| Formula | Space group | Functional | Remark | ω_max(Γ) [1/cm] |
|---|---|---|---|---|
| Pb4GeSe3Te2 | Cm | DFT-PBE | without LO-TO splitting | 173 |